Simulation summary

With r2SCAN, we obtain for orthorhombic Ga3InAs2Sb2 (Amm2) a lattice parameter along the a axis of 4.261 Å, a lattice constant b of 8.486 Å, a c-axis length of 12.06 Å, a mass density of 5.464 g/cc, an average nearest-neighbor distance ⟨dNN⟩ of 2.556 Å and a mean bond length at the Sb site for 4-fold coordination of 2.667 Å. Calculations on hexagonal SiSn (P-6m2) ((0001)-plane biaxial strain: -0.8%) with LDA yield a volume of 26 Å³/atom. With r2SCAN, we obtain for hexagonal GaTa4GeC2 (P-6m2) a bulk resistivity at room temperature of 23 μΩ·cm. With r2SCAN, we obtain for monoclinic Cd6SeS3Te2 (C2) an electron band mass of 0.11 mₑ. Calculations on tetragonal Ga5FeSc (P4/mmm) with WC yield a volume of 16 Å³/atom. Calculations on tetragonal AgLi3Y2Ba2 (I4mm) with PBEsol yield a bulk elastic modulus of 23 GPa. With PBEsol, we obtain for orthorhombic PdWNbZr (Immm) (+2% uniaxial deformation along [010], cell otherwise fixed) a density of states N(E) averaged over approximately EF ± 0.2 eV of 0.821 states/eV per atom, an elastic strain energy of 5.366 meV/atom and a σ_uniaxial (tensile > 0) of 4.840 GPa. Calculations on tetragonal Mg2K2AsSb (P4mm) with PET-MAD-S 1.6 (machine-learned potential) yield a volume of 29 Å³/atom. With HSE06, we obtain for trigonal LiKGeF6 (P312) a calculated band-gap energy of 8.9 eV. Calculations on D022 InPd3 ((110)-plane biaxial strain: +1%) with PET-OMAD-S (machine-learned potential) (remark: without LO-TO splitting) yield an ω_max(Γ) of 197 1/cm. With HSE06+D3(BJ), we obtain for Hf3S5Se (R3) a C13 of 11.00 GPa, a C33 of 54.34 GPa, a C44 of 15.60 GPa and a ν (Hill average) of 0.209. With HISS+SOC, we obtain for Ti2TaZrN4 (I4/mmm) (on the lattice of Ti2TaNbN4) a calculated band-gap energy of 0.0 eV. With PBEsol, we obtain for rhombohedral ZnMgSe2 (R-3m) ((0001)-plane biaxial strain: +1%) a lattice parameter along the a axis of 3.833 Å, a c-axis length of 18.47 Å, a mass density of 5.250 g/cc, an average nearest-neighbor distance ⟨dNN⟩ of 2.678 Å, a min. Mg–1NN distance of 2.733 Å and a d_max from Mg to its first coordination shell of 2.733 Å. With PBEsol, we obtain for tetragonal CdRu3SiGe (I4/mmm) a density of states N(E) averaged over approximately EF ± 0.4 eV of 0.643 states/eV per atom, a shear modulus (VRH average) of 80.15 GPa, a modulus of elasticity (Hill average) of 212.9 GPa, a C11 of 341.2 GPa, a C12 of 164.3 GPa and a C13 of 144.6 GPa. Calculations on monoclinic SnZrS4 (Cm) with HSE06+D3(BJ) yield a calculated band-gap energy of 1.9 eV. Calculations on tetragonal NbCuGe (I4/mmm) with r2SCAN yield a bulk resistivity at room temperature of 24 μΩ·cm.